DFT (r2SCAN) run on IrMoSi₄Ti₂ in Pm, (001) in-plane biaxial strain of -4.5%, no out-of-plane cell relaxation (remark: doubtful: the average over energy may be far from the value at the Fermi level itself, and can even change the other way) finished: density of states within about 0.2 eV of the Fermi energy = 0.389 states/eV per atom
DFT (PBEsol) run on Br₂K₅N in P4/mmm, at 2 GPa (remark: doubtful) finished: density of states within about 0.2 eV of the Fermi energy = 0.132 states/eV per atom